Cs₆AlSb₃ (#194); r²SCAN+rVV10; incompressibility 14 GPa